Calculations on the rhombohedral TmMo₆Se₈(11-20) surface [R-3] (outermost layer Se, subsurface Se and Mo) with r2SCAN meta-GGA yield an outward displacement of the outermost Se atoms relative to the slab centre of 0.05 Å.
Calculations on the monoclinic Ba₄YPt₃O₁₂(010) surface [C2/m] (outermost layer 2 O, subsurface 2 O and Ba₄YPt₃O₄) with r2SCAN meta-GGA yield an outward displacement of the outermost O atoms relative to the slab centre of -0.45 Å.
With r2SCAN meta-GGA, we obtain for the (010) surface of Hf2N [Pnnm] (ending in half a plane of N over Hf) an outward displacement of the outermost N atoms relative to the slab centre of -0.55 Å.
Calculations on the (100) surface of CuMnVO4 [Cmcm] (ending in half a plane of O over CuMnVO2, 2 O and CuMnVO2) with r2SCAN+U yield an outward displacement of the outermost O atoms relative to the slab centre of -0.26 Å.
With r2SCAN meta-GGA, we obtain for the orthorhombic Zr₃NiO(010) surface [Cmcm] (outermost layer a half layer of O, subsurface Zr) an outward displacement of the outermost O atoms relative to the slab centre of -0.27 Å.
Calculations on the monoclinic BaRh₂Si₉(010) surface [C2/c] (outermost layer a half layer of Si, subsurface Ba) with r2SCAN meta-GGA yield an outward displacement of the outermost Si atoms relative to the slab centre of 0.09 Å.
With r2SCAN meta-GGA, we obtain for the monoclinic LaAl₃O₆(10-1) surface [C2/c] (outermost layer Al, subsurface 2 O) an outward displacement of the outermost Al atoms relative to the slab centre of -0.85 Å.
With r2SCAN+U, we obtain for the monoclinic BaCaCrF₇(010) surface [P2/c] (outermost layer a half layer of F, subsurface 2 F) an outward displacement of the outermost F atoms relative to the slab centre of -0.10 Å.
With r2SCAN meta-GGA, we obtain for the monoclinic Sr₄Ga(CN₂)N₃(010) surface [P2₁/c] (outermost layer a half layer of Sr, subsurface Sr) an outward displacement of the outermost Sr atoms relative to the slab centre of -0.16 Å.
With r2SCAN meta-GGA, we obtain for the (11-20) surface of Rh3Se8 [R-3] (ending in half a plane of RhSe2 over Se) an outward displacement of the outermost Se atoms relative to the slab centre of -0.12 Å and an outward displacement of the outermost Rh atoms relative to the slab centre of -0.40 Å.
Calculations on the tetragonal Mn₂AlB₂(100) surface [P4/mbm] (outermost layer Mn, subsurface B) with r2SCAN meta-GGA yield an outward displacement of the outermost Mn atoms relative to the slab centre of 0.18 Å.
Calculations on a (001)-oriented surface of monoclinic Sc₂(SeO₃)(SeO₄)(TeO₃) [P2₁/c] (outermost layer O, subsurface O, Se and Te) with r2SCAN meta-GGA yield an outward displacement of the outermost O atoms relative to the slab centre of -0.62 Å.